First-principles data

When ZrTa2Al [P4mm] is calculated with r2SCAN, the computed band gap is 0.0 eV.
When Li3NiFe3O8 [R-3m] is calculated with r2SCAN+U shifted to the HSE06 gap, the computed optical absorption onset relative to Eg is 0.69 eV, the absorption threshold for vertical transitions at α = 10 μm⁻¹ is 3.39 eV, the direct optical absorption coefficient α at λ = 589 nm is 0.00 per μm and the maximum theoretical PV efficiency for a 0.5-micrometer-thick absorber (direct absorption only) is 6.5 %.
We ran r2SCAN on Zr5MoRh4 [P4/mmm] (remark: metallic, and in good metals electrons carry most of the heat) and found that its B/G ratio is 3.85, its P-wave velocity VP is 5.04 km s⁻¹, its shear wave velocity is 2.21 km s⁻¹, its average sound velocity is 2.50 km s⁻¹, its θD is 285 K and its minimal lattice thermal conductivity (k_min) is 0.77 W/mK.
We ran r2SCAN on Li4Ga3Si3O12Cl [P-43n] and found that its me* is 0.52 m_0.
We ran r2SCAN on N-melilite (Y2Si3O3N4) and found that its B/G ratio is 1.68, its P-wave velocity VP is 8.44 km s⁻¹, its shear wave velocity is 4.86 km s⁻¹, its average sound velocity is 5.40 km s⁻¹, its θD is 707 K and its minimal lattice thermal conductivity (k_min) is 2.0 W/mK.
We ran r2SCAN on Sr2(O2)F2 [C2/m] and found that its shear modulus μ is 34.1 GPa, its Young's modulus E is 89.1 GPa, its ν is 0.31, its theoretical density is 4.38 g/cm^3, its bulk modulus B is 76.0 GPa and its universal anisotropy factor AU is 0.30.
We ran r2SCAN on ScTi4Co5 [P4/mmm] and found that its average Bader volume per Sc atom is 10.7 Å^3, its average Bader volume per Ti atom is 9.9 Å^3 and its average Bader volume per Co atom is 17.5 Å^3.
When SrGaF5 [P212121] is calculated with HSE06, the computed lowest direct bandgap is 8.39 eV and the computed Eg (with SOC) is 8.39 eV.